Meep, on r2SCAN with the gap of HSE06 predicts that Sc3Hf6Ir6PdPt2Bi3Sb6 in Imm2 has a wire-grid polarizer transmittance at 365 nm of 58 %. DFT (r2SCAN) predicts that vysotskite (palladium monosulfide) has a κph,a (300 K, r2SCAN BTE) of 24.29 W/mK, a κL along b at room temperature (r2SCAN, phonon BTE) of 24.29 W/mK, a phonon thermal conductivity along the c axis at room temperature from r2SCAN Boltzmann transport calculations of 18.49 W/mK, a κ-weighted median phonon MFP (r2SCAN, BTE, 300 K) of 149.5 nm, an isotopically pure average lattice thermal conductivity at room temperature (r2SCAN, BTE) of 24.67 W/mK and a 4ph scattering rate Γ_4ph normalised by the total rate for heat-carrying modes at room temperature (BTE with r2SCAN force constants) of 12.4 %. DFT (r2SCAN) predicts that the (105) surface of Ba2CaMg2As2F4 in I4/mmm has an ionization energy of 3.50 eV. DFT (r2SCAN) gives Sr2AuSi3 in Fmmm a density ρ of 5.36 g/cc, an energy above the lowest-energy combination of other phases of -79 meV/atom, an E_coh of 4.19 eV atom⁻¹ and a density of states at the Fermi level of 0.11 per eV per atom. DFT (r2SCAN) predicts that VWIr6 in P-6m2, hexagonal has a magnetization M of 0.00 Bohr magnetons per atom. phonons alone in r2SCAN, at 300 K predicts that SrPt3Si in P4mm, tetragonal has an electron mean free path λ at room temperature (r2SCAN) of 30.4 nm. hybrid DFT (HSE06) predicts that SrAlGeBO6 in P21/c has an a-axis lattice thermal conductivity at room temperature (BTE, HSE06) of 3.55 W/mK, a κ_lat along the b axis at room temperature from the phonon Boltzmann equation in HSE06 of 4.28 W/mK, a lattice thermal conductivity along the c axis at room temperature (BTE, HSE06) of 4.50 W/mK, a phonon MFP at 50% of cumulative κL at room temperature from the HSE06 Boltzmann transport equation of 29.7 nm, a mean lattice contribution to the thermal conductivity at room temperature with all elements monoisotopic (Boltzmann equation, HSE06) of 4.13 W/mK and a τ_4ph⁻¹/τ_tot⁻¹ for heat-carrying phonons at room temperature (HSE06, Boltzmann equation) of 4.4 %. DFT (r2SCAN) predicts that CaHfNi2Sb2 in P-4m2, tetragonal has a shear modulus G of 64 GPa and a modulus of elasticity of 157 GPa. DFT (r2SCAN) predicts that the (01-11) surface of Mg3As2I12 in P622 has a specific surface energy of 0.05 J m⁻². DFT (r2SCAN) gives Sr3HgHf2Zr2O12 in R-3 a compression modulus of 170 GPa. In experiments on LiSH (phase not stated), the formation enthalpy is -254.4 kJ/mol. vdW-DF-cx gives lithium bisulfide (LiSH) in P4/nmm, tetragonal a formation energy from the elements of -0.75 eV atom⁻¹. r2SCAN+rVV10 predicts that NaFeAlH6 in P4_2/mmc, tetragonal has a density ρ of 2.48 g/cc, an energy above the lowest-energy combination of other phases of 215 meV/atom and an E_coh of 2.64 eV atom⁻¹. r2SCAN, of the electrons alone, at long wavelengths gives Rb3HgO(PO4) in Cm a birefringence Δn of 0.130 and a n of 1.523. r2SCAN, from the optical spectrum predicts that FeCo2Si6 in Cmcm, orthorhombic has a ħω_p (Drude) of 3.64 eV. DFT (r2SCAN) gives SrHg4Cd(22-41) in P-6, hexagonal a specific surface energy of 0.47 J m⁻². DFT (r2SCAN) predicts that MnCN2 in I-42d has a largest local moment of 3.69 μ_B, a magnetisation μ0M of 0.00 T and an energy of the lowest non-ferromagnetic order relative to the ferromagnetic state of -485.9 meV per magnetic atom. DFT (r2SCAN) gives ZnCr2N3 in Immm a density ρ of 6.41 g/cc, an energy above the lowest-energy combination of other phases of 176 meV/atom, an E_coh of 4.23 eV atom⁻¹ and a density of states at the Fermi level of 0.50 per eV per atom. DFT-PBEsol predicts that Ta5As4Se in P-6m2, hexagonal has an atomic volume of 17.0 Å³ per atom. HSE06, on the structure from r2SCANh predicts that HP-bismuth sesquioxide has an optical dielectric constant ε∞ calculated with HSE06 of 5.95. r2SCAN's bands fitted to HSE06's (with spin-orbit coupling) gives NaZnSnSb in P2_12_12_1, orthorhombic (temperature: 600, bands: hse06, carriers: holes, doping: 19) an energy gap Eg of the band structure used, at the HSE06+SOC level of 0.36 eV. r2SCAN+rVV10 predicts that CdGe2I6 in R-3 has a magnetization M of 0.00 Bohr magnetons per atom. rev-vdW-DF2 gives CdIn2GeAs4 in I-4, tetragonal a density ρ of 5.42 g/cc and an energy above the lowest-energy combination of other phases of 17 meV/atom. G₀W₀@r2SCAN predicts that Lu2PSe in R-3m has a hot-electron lifetime at 2 eV (G0W0) of 7.6 fs, a G0W0 electron inelastic mean free path at 2 eV of 4.5 nm, a G0W0 electron inelastic mean free path at 5 eV of 0.9 nm, a quasihole lifetime at 2 eV from one-shot GW of 11.8 fs and a G0W0 hole inelastic mean free path at 2 eV of 5.3 nm. hybrid DFT (HSE06) predicts that Zn4In2As3I5 in Cmm2, orthorhombic has an assured hole complexity factor calculated with the HSE06 hybrid functional of 1.8, an assured hole density-of-states effective mass (HSE06) of 1.04 m0, an electron complexity factor (HSE06) of 1, a me* (HSE06, lightest direction) of 0.18 m0, a maximum eigenvalue of the electron effective mass tensor at the HSE06 level of 0.22 m0 and a minimum vertical separation between the two lowest conduction bands near the CBM (HSE06) of 0.29 eV.